Calculated properties

α-quartz SiO2(10-10) with 7.6 vicinal silanols per nm², C atom (in C3H9Si; bonded to 3 H and Si; one of 3 alike) of the adsorbed product of the step O-H* + SiMe3(NMe2) → O-SiMe3* + HNMe2, adsorbed at a surface density of 0.76 × 10¹⁴ per cm² by HSE06 ΔSCF on r2SCAN+rVV10 geometries (remark: not checked against measurements; the product may have lower forms) → XPS chemical shift of C 1s with respect to C bonded to 3 H and one Si in gaseous (dimethylamino)trimethylsilane -0.18 eV
amorphous InGaZnO<sub>4</sub> (a-InGaZnO<sub>4</sub>), O atom (bonded to 1 In, 1 Ga and 2 Zn; 3.64 Å from the defect) at an O vacancy holding one H (charge +1; as H on metal; the missing O was bonded to 1 In, 1 Ga and 2 Zn; nearest metals Ga at 2.0 Å, Zn at 2.2 Å, Zn at 2.4 Å, In at 3.0 Å and Ga at 3.1 Å) by LAK on r2SCAN geometries (remark: such values missed their lab check; a learned potential made the glass) → nuclear quadrupole coupling constant C_Q of ¹⁷O 3.03 MHz
hexagonal Ru (ruthenium) [P6<sub>3</sub>/mmc], suspended (0001)-oriented film, 0.64 nm in thickness,, thickness: 3 atomic layers, top-side adsorbate: ordered H at 7.9 atoms/nm², temperature: 300 K, transport direction: [1-100] by PBEsol on rescaled r2SCAN geometries (remark: not checked against measurements) → G<sub>ball</sub>/W (ΔE<sub>F</sub> = -0.2 eV) 11.8 G₀/nm, G<sub>ball</sub>/W (ΔE<sub>F</sub> = -0.1 eV) 12.2 G₀/nm, G<sub>ball</sub>/W (ΔE<sub>F</sub> = +0.1 eV) 12.6 G₀/nm, G<sub>ball</sub>/W (ΔE<sub>F</sub> = +0.2 eV) 12.8 G₀/nm